According to ωB97M-V//ωB97X-D3(BJ), gaseous Ni(CO)2(NCMe) (name: (acetonitrile)dicarbonylnickel) (remark: not checked against measurements; the ion may have a lower form) has an adiabatic electron affinity EA_ad of 0.17 eV.

According to ωB97M-V//ωB97X-D3(BJ), gaseous NbPhF3 (name: trifluoro(phenyl)niobium) (remark: not checked against measurements; a ground state's spin is unsure) has an adiabatic electron affinity EA_ad of 1.37 eV.

According to r2SCAN-D4//ωB97X-D3(BJ), gaseous MoCl4(NCMe)2 (name: bis(acetonitrile)tetrachloromolybdenum) (remark: not checked against measurements; the ion may have a lower form) has an adiabatic electron affinity EA_ad of 2.36 eV.

According to B2GP-PLYP-D3(BJ)//ωB97X-D3(BJ), gaseous TaOBr (name: bromooxotantalum) (remark: not checked against measurements; a ground state's spin is unsure; lacks much of the ion's spin-orbit lowering) has an adiabatic electron affinity EA_ad of 1.86 eV.

At the CCSD(T)//ωB97X-D3(BJ) level, gaseous AlH(AsH3) (name: (arsine)hydridoaluminium) (remark: not checked against measurements; the neutral has a lower form; this method's vertical and adiabatic electronic energies are in an impossible order, so at least one is poor) shows an AEA (anion rearranges) of 2.20 eV.

At the PBE0-D3(BJ)//ωB97X-D3(BJ) level, gaseous CoCp(thf) (name: (cyclopentadienyl)(tetrahydrofuran)cobalt) (remark: not checked against measurements; the ion is at best metastable; a dipole-bound anion wouldn't show in this basis) shows an adiabatic electron affinity (AEA) with the anion as a loose complex of fragments of -0.14 eV.

According to ωB97M-V//ωB97X-D3(BJ), gaseous ScCl(OtBu) (name: (tert-butoxo)chloroscandium) (remark: not checked against measurements) has an adiabatic electron affinity EA_ad of 1.03 eV.

At the r2SCAN-D4//ωB97X-D3(BJ) level, gaseous Fe(NO)2 (name: dinitrosyliron) (remark: not checked against measurements) shows an adiabatic electron affinity EA_ad of 1.72 eV and a vertical detachment energy of the anion of 1.77 eV.

At the ωB97M-V//ωB97X-D3(BJ) level, gaseous SnCpCl2 (name: dichloro(cyclopentadienyl)tin) (remark: not checked against measurements) shows an adiabatic electron affinity EA_ad of 3.76 eV.

At the CCSD(T)//ωB97X-D3(BJ) level, gaseous SnMe3(NHMe) (name: trimethyl(methylamido)tin) (remark: not checked against measurements; the ion is at best metastable) shows an adiabatic electron affinity EA_ad of -0.53 eV and a vertical detachment energy of the anion of 0.78 eV.

At the CCSD(T)//ωB97X-D3(BJ) level, gaseous SF4Br (name: bromotetrafluorosulfur) (remark: not checked against measurements; a species has a lower, rearranged form; the neutral has a lower form; this method's vertical and adiabatic electronic energies are in an impossible order, so at least one is poor) shows an adiabatic electron affinity EA_ad of 4.88 eV.

According to B2GP-PLYP-D3(BJ)//ωB97X-D3(BJ), gaseous WOCl4(NCMe) (name: (acetonitrile)tetrachlorooxotungsten) (remark: not checked against measurements; the ion may have a lower form) has an adiabatic electron affinity (AEA) with the anion as a loose complex of fragments of 3.18 eV.

According to r2SCAN-D4//ωB97X-D3(BJ), gaseous Sb(NEtMe)2(OH) (name: bis(ethylmethylamido)(hydroxo)antimony) (remark: not checked against measurements; the ion is at best metastable) has an adiabatic electron affinity EA_ad of 0.08 eV and a vertical detachment energy of the anion of 1.21 eV.

At the PBE0-D3(BJ)//ωB97X-D3(BJ) level, gaseous Hf(NMe2)3(OAc) (name: (acetato)tris(dimethylamido)hafnium) (remark: not checked against measurements; the ion is at best metastable) shows an adiabatic electron affinity EA_ad of -0.17 eV and a vertical detachment energy of the anion of 1.45 eV.

According to B2GP-PLYP-D3(BJ)//ωB97X-D3(BJ), gaseous GaCl2(NiPr2) (name: dichloro(diisopropylamido)gallium) (remark: not checked against measurements) has an adiabatic electron affinity EA_ad of 1.07 eV and a vertical detachment energy of the anion of 2.19 eV.

According to ωB97M-V//ωB97X-D3(BJ), gaseous Cr(CO)5(N2) (name: pentacarbonyl(dinitrogen)chromium) (remark: not checked against measurements) has an adiabatic electron affinity (AEA) with the anion as a loose complex of fragments of 1.13 eV and an E(neutral) − E(anion) at the optimised anion geometry (weakly bound fragments) of 2.26 eV.